Calculated properties

RPBE//rev-vdW-DF2 run on C2H5/Ni(111), in-plane cell area 0.85 nm² (remark: not checked against measurements) finished: mean formation energy per adsorbate at 8.3 per nm², against CH4(g) and H2(g) = 2.67 eV
rev-vdW-DF2//r2SCAN+rVV10 run on bare tungsten(110), TaCl5 adsorbed on a full inhibitor layer of butanethiol (bound by BuSH → C4H9* + S* + ½ H2; 2.7 per nm²), A = 1.48 nm² per cell (remark: not checked against measurements; it binds more strongly between the inhibitors) finished: molecular E_ads, negative for exothermic adsorption = -0.76 eV
transition-state theory on HSE06-D3(BJ)//r2SCAN+rVV10 run on amorphous SiO2 with 4.1 OH/nm², reaction O-H* + MoF6 → O-MoF5* + HF at a full inhibitor layer of trimethoxy(propyl)silane (bound by Si(nPr)(OMe)3 + H* → SiC5H13O2* + CH4O; 2.8 per nm²), less one molecule per cell,, supercell area 1.45 nm², p_gas = 10 Pa (remark: not checked against measurements; one patch of a glass that a learned potential made; the slab has a lower form; with estimated vibrations) finished: log10 of the net turnover frequency in s⁻¹ at 250 °C, neglecting competing reactions = -6.2, log10 of the net turnover frequency in s⁻¹ at 400 °C, neglecting competing reactions = -4.9, log10 of the net turnover frequency in s⁻¹ at 550 °C, neglecting competing reactions = -4.1
r2SCAN-D4//PBE0-D3(BJ) run on gas-phase reaction SnF4 + H2S → SnF3(SH) + HF (remark: not checked against measurements; the barrier from the reactants' complex may be much higher) finished: HTS − ΣH(separated reactants) at 298 K, one step = -11.2 kJ/mol
r2SCAN+rVV10 run on pristine C54-TiSi2(001), bis(cyclopentadienyl)dihydridomolybdenum adsorbed, A = 1.57 nm² per cell (remark: not checked against measurements; the adsorbed molecule has a nearly broken bond; the slab has a lower form) finished: molecular E_ads, negative for exothermic adsorption = -2.21 eV
RPBE//rev-vdW-DF2 run on CCCHCC adsorbed on Ru(10-11) (remark: the same calculation in rev-vdW-DF2 missed its lab check) finished: ΔE_form (ref. CH4(g) and H2(g)) = 7.04 eV
binary-encounter-Bethe (BEB) theory on Hartree-Fock orbitals with an ωB97M-V threshold run on gaseous SnH3(OiPr), name: trihydrido(isopropoxo)tin (remark: not checked against measurements) finished: Maxwellian-averaged ionization rate coefficient at an electron temperature of 2 eV = 2.6e-16 m³/s, Maxwellian-averaged ionization rate coefficient at an electron temperature of 3 eV = 2.4e-15 m³/s, Maxwellian-averaged ionization rate coefficient at an electron temperature of 5 eV = 1.7e-14 m³/s, Maxwellian-averaged ionization rate coefficient at an electron temperature of 10 eV = 9.5e-14 m³/s
LC-ωPBE-D3(BJ)/SMD//B3LYP-D4 run on aqueous cleavage of the Sb-O bond of Sb(OH)2-OSb(OH)2 (a cluster model of the native oxide of a III-V compound of Sb) by HF2⁻, extra explicit waters: 3, etchant: 1 M, mechanism: associative (remark: this method missed its lab check; no saddle was found, so a constrained structure stands in for it) finished: ΔG(TS3, Sb–O cleavage) vs. separated reactants at 25 °C = 21.8 kJ/mol
r2SCAN+rVV10 on r2SCAN geometries run on excess Sb atom in non-crystalline Si2N2O, q = +3, midgap Fermi level, mean over the most stable site in each supercell (remark: not checked against measurements; a learned potential made the glass; the guest binds to a flaw of the glass in some cells) finished: incorporation energy with respect to bulk Sb = 5.75 eV, solution energy relative to an isolated Sb atom = 2.96 eV
r2SCAN run on In-Ga-Zn oxide (amorphous, 2:1:1 metal atomic ratio), O atom (bonded to 2 In and 1 Ga; 2.94 Å from the defect) at an O vacancy (charge +2; the missing O was bonded to 1 In and 2 Ga; nearest metals Ga at 2.3 Å, In at 2.5 Å, Ga at 2.6 Å, In at 3.1 Å and In at 3.6 Å) (remark: such values missed their lab check; a learned potential made the glass) finished: ¹⁷O quadrupolar coupling constant C_Q = 3.53 MHz, EFG asymmetry parameter η = 0.43
transition-state theory with Eckart tunneling on PW6B95-D3(BJ)//ωB97X-D3(BJ) run on bimolecular oxidative-addition reaction between Rh(CH2CHCH2)(CO)(g) and Si2H6(g) producing Rh(CH2CHCH2)(SiH3)2(CO)(g) (remark: the same calculation in ωB97M-V missed its lab check on rates; in ωB97M-V at 300 °C it's limited by collisions, so only an upper bound; overstated, as the saddle lies below the reactants; may be far slower at low pressure) finished: log10 k at 100 °C (high-pressure limit, k in cm³ molecule⁻¹ s⁻¹) = -9.5, log10 k at 200 °C (high-pressure limit, k in cm³ molecule⁻¹ s⁻¹) = -9.4, log10 k at 300 °C (high-pressure limit, k in cm³ molecule⁻¹ s⁻¹) = -9.4, log10 k at 400 °C (high-pressure limit, k in cm³ molecule⁻¹ s⁻¹) = -9.4
ωB97M-V/C-PCM//B3LYP-D4 run on wet-etch step in which aqueous F⁻ breaks the Ge-Si bond of the SiGe cluster model GeF3-SiH3, extra explicit waters: 3, etchant: 1 M, mechanism: associative (remark: this method missed its lab check; no saddle was found, so a constrained structure stands in for it; in ωB97M-V/SMD it lies below a neighboring minimum, so is no barrier from that side) finished: ΔG‡(TS1) vs. separated reactants (Ge–F formation, 25 °C) = 40.6 kJ/mol
RPBE run on silicon substituted for titanium at the coherent interface between C54-phase TiSi2(001) and oxygen-terminated alpha-quartz SiO2(0001), 1 antisite/0.59 nm², supercell matching 1:1 surface cells, rotation θ = 0.1°, ε(SiO2) = -2.9%, -3.4%, with a < b < c (remark: not checked against measurements; an idealized interface, with no sites tried inside the SiO2; the antisite atom relaxes over 1 Å off that site) finished: min E_seg vs. substitutional solute in bulk TiSi2 (E_seg < 0: segregation favored) = -3.21 eV
r2SCAN run on InGaZnO4 (IGZO) [P2/m], nitrogen-on-oxygen substitution neighboring a tungsten-on-indium substitution (NO–WIn), row-ordered Ga/Zn, charge state +2, Cs symmetry finished: N–W bond length at the defect = 1.801 Å, net integrated spin magnetization = 0 μ_B
r2SCAN+rVV10 run on clean NiSi(010) slab (Miller indices referred to the Pnma cell with b shortest), O atom (bonded to C) of intact adsorbed CO2, θ = 0.89 nm⁻² (remark: the thin slab distorts; the surface is metastable, as it has a lower form) finished: interatomic distance between bonded O and C atoms = 1.19 Å, height above the topmost non-hydrogen atom of the adsorbate-free surface = 2.7 Å
PBE0-D3(BJ)/SMD//B3LYP-D4 with no outer waters run on ligand exchange [Au(H2O)2]⁺ + C6H5N3 → [Au(C6H5N3)(H2O)]⁺ + H2O in water, ligand, in any protonation state: benzotriazole (remark: the same calculation in ωB97M-V/SMD missed its lab check; the method's mean absolute error on like measurements is 8.8 log units) finished: log10 of the complex formation constant at 25 °C = 11.1
scalar-relativistic r2SCAN run on sodium–calcium neutral-atom pair in isolation, lowest electronic state located, positive if the negative end points away from Ca finished: dipole moment function μ(R) at R = 1.5 Å = 1.51 D, dipole moment function μ(R) at R = 1.6 Å = 1.17 D, dipole moment function μ(R) at R = 1.8 Å = 0.58 D, dipole moment function μ(R) at R = 2 Å = 0.14 D, dipole moment function μ(R) at R = 2.2 Å = -0.18 D, dipole moment function μ(R) at R = 2.4 Å = -0.40 D
HSE06 on r2SCAN geometries run on amorphous oxide of In and Ga in the atomic ratio 3:1, O atom (bonded to 2 In and 1 Ga; 3.38 Å from the defect) at interstitial H (charge -1; as H on metal; nearest metals In at 1.7 Å, Ga at 2.3 Å, In at 3.0 Å, Ga at 3.2 Å and Ga at 3.2 Å) (remark: such values missed their lab check; a learned potential made the glass; the structure isn't a minimum in HSE06; usually not the lowest form at this charge; includes a lasting rearrangement of the glass) finished: ¹⁷O quadrupolar coupling constant C_Q = 5.94 MHz
HSE06-D3(BJ)//r2SCAN+rVV10 run on amorphous TiO2 with 4.1 OH/nm², reaction O-H* + HfCl4 → O-HfCl3* + HCl at a full inhibitor layer of trimethoxy(propyl)silane (bound by Si(nPr)(OMe)3 + H* → SiC5H13O2* + CH4O; 2.0 per nm²), less one molecule per cell,, A = 1.46 nm² per cell (remark: not checked against measurements; one patch of a glass that a learned potential made) finished: reaction energy from the separated reactants to the adsorbed products = -1.45 eV, reaction energy between isolated reactants and isolated products = -0.90 eV
r2SCAN run on In-Ga-Zn oxide (amorphous, 2:1:3 metal atomic ratio), Zn atom (bonded to 5 O at 1.98 to 2.21 Å), undefected host, quenched structure no. 2 (remark: such values missed their lab check; a learned potential made the glass) finished: electric quadrupole interaction constant C_Q(⁶⁷Zn) = 13.2 MHz, EFG asymmetry parameter η = 0.84
RPBE run on α-molybdenum disilicide, vacant silicon site (VSi) (remark: not checked against measurements) finished: algebraically smallest eigenvalue of Pij, the elastic dipole tensor (positive if the crystal expands) = -9.8 eV, P2, elastic dipole tensor eigenvalue with P1 ≤ P2 ≤ P3 (positive for expansion) = -9.8 eV, largest principal value of the elastic dipole tensor (positive for lattice expansion) = 10.7 eV
PBEsol run on fluorite-type ScH2 [Fm-3m], r2SCAN structure finished: ρ₀λ product (constant mean free path approximation) = 12.6 ×10⁻¹⁶ Ω m²
RPBE on r2SCAN+rVV10 geometries run on one Ru atom on a free-standing octahedral (1T) PtS2 monolayer missing one S atom from the upper face and a nearest S atom from the lower face (remark: the same calculation in r2SCAN+rVV10 missed its lab check; the empty opening is metastable; a lower state that displaces an atom of the sheet isn't counted) finished: depth of the deepest binding site below the free-atom energy (positive if bound) = 3.79 eV, energy at the most stable site relative to an adatom on the pristine sheet = -1.09 eV
harmonic transition-state theory on optB88-vdW//rev-vdW-DF2 run on reaction Ru(Me-amd)* + H* → Ru* + HMe-amd* on Ru/Si-terminated CsCl-type RuSi(110), HMe-amd: N,N'-dimethylacetamidine, Me-amd: N,N'-dimethylacetamidinate (remark: the same calculation in rev-vdW-DF2 missed its lab check on barriers; only an estimate, as no saddle converged) finished: lg(kf/s⁻¹) at 200 °C, site-normalised, unit coverages = -1.5, lg(kf/s⁻¹) at 300 °C, site-normalised, unit coverages = 0.7, lg(kf/s⁻¹) at 400 °C, site-normalised, unit coverages = 2.3, log10 of the site-normalized backward rate constant in s⁻¹ at unit coverages, 300 °C = 7.5
transition-state theory on HSE06-D3(BJ)//r2SCAN+rVV10 run on hydrogen-terminated silicon (111) with one Si-H bond per top-layer atom, etch step (*Si)3Si• + CH3Cl(g) → (*Si)3SiCl + CH3(g) (the dangling bond taking Cl from CH3Cl), simulation cell of 1.15 nm² (remark: this method missed its lab check on barriers; semilocal DFT tends to lower or remove radicals' barriers) finished: log10 of the rate of passage through the TS in s⁻¹ per free site from the gas-phase reactant at 1 Torr and 25 °C = 0.1, log10 of the rate of passage through the TS in s⁻¹ per free site from the gas-phase reactant at 1 Torr and 250 °C = 1.6, log10 of the rate of passage through the TS in s⁻¹ per free site from the gas-phase reactant at 1 Torr and 600 °C = 2.7, log base 10 of the per-second reaction rate constant of the adsorbed species at 25 °C = 5.6, log base 10 of the per-second reaction rate constant of the adsorbed species at 250 °C = 8.5, log base 10 of the per-second reaction rate constant of the adsorbed species at 600 °C = 10.1
HSE06 run on β-silicon nitride, carbon-on-silicon substitution neighboring an oxygen-on-nitrogen substitution (CSi–ON), charge -2, spin 1/2, on the N site with 3 Si at a mean 1.74 Å, about C1 symmetry, nucleus: O with 2 Si at 1.59 to 1.64 Å, part of the defect, 2.4 Å from the atom with the most spin finished: principal component of A(¹⁷O) with the smallest absolute value = -22.4 MHz, principal component of A(¹⁷O) with the second-largest magnitude = -22.9 MHz, ¹⁷O HFC principal value Aii (greatest in magnitude) = -35.6 MHz, core contribution to the ¹⁷O Fermi contact term = 2.62 MHz
r2SCAN+rVV10 run on wz-AlN:Mg,Ti with 8.33% Mg and 8.33% Ti as percentages of all cation sites, (0001)-oriented film at +3% biaxial strain, single Al40Mg4Ti4N48 special quasirandom structure finished: mean BEC of N perpendicular to c = -2.59 e, Z*33(N), mean, with axis 3 along c = -2.85 e
LAK on r2SCAN geometries run on In-Ga-Zn oxide (amorphous, 1:4:1 metal atomic ratio), Ga atom (with a share of the trapped electrons; neighbours O at 1.91, 1.94, 1.96 and 2.17 Å; nearest metal Ga at 2.96 Å; 1.65 Å from the defect) at an O vacancy (charge 0; the missing O was bonded to 3 Ga; nearest metals Ga at 1.5 Å, Ga at 1.7 Å, Ga at 2.3 Å, Ga at 3.1 Å and Zn at 3.1 Å) (remark: such values missed their lab check; a learned potential made the glass) finished: ⁷¹Ga quadrupolar coupling constant C_Q = -10.8 MHz, EFG asymmetry parameter η = 0.26
r2SCAN+rVV10//rev-vdW-DF2 run on reaction 2 Ni(tmeda)Cl2(g) + 4/3 SiH2I2(g) → Ni2Si(s) + 2 tmeda(g) + 1/3 SiCl4(g) + 4/3 I2(g) + 8/3 HCl(g), tmeda: tetramethylethylenediamine (remark: this method missed its lab check, putting depositions too far uphill) finished: electronic energy change of the reaction, ΔE = 1.93 eV, Gibbs free energy of reaction at 200 °C and 1 bar partial pressure of each gas = -0.47 eV, Gibbs free energy of reaction at 300 °C and 1 bar partial pressure of each gas = -0.92 eV, Gibbs free energy of reaction at 400 °C and 1 bar partial pressure of each gas = -1.36 eV
r2SCAN run on wurtzite ZnO containing 25 at.% calcium relative to total cations, (0001)-oriented film at -3% biaxial strain, single Zn36Ca12O48 special quasirandom structure (remark: not checked against measurements) finished: kt^2 = 8.2 %
PBE0-D3(BJ)//ωB97X-D3(BJ) run on gas-phase reaction SiCl(CH3)3 + SiF(OSiH3)3 → SiF(CH3)3 + SiCl(OSiH3)3, second reactant: a molecular model of a fluoride; surface modeled: silica (remark: not checked against measurements) finished: molar reaction enthalpy ΔrH at T = 298 K = 13.0 kJ/mol
rev-vdW-DF2//r2SCAN+rVV10 run on bare Cu(100), etch step SF6(g) → 2 F (each on 2 Cu) + SF4 (on 1 Cu), where the SF4 is held only through its F, with no bond from its S to the surface (SF6 breaking its S-F bond), 1.01 nm² cell (remark: not checked against measurements; a structure isn't fully relaxed) finished: activation energy from the adsorbed state = 0.15 eV, transition-state energy relative to the separated reactants = -0.02 eV, reverse activation energy = 2.47 eV, overall activation barrier (maximum energy increase from any state to a subsequent one) = 0.15 eV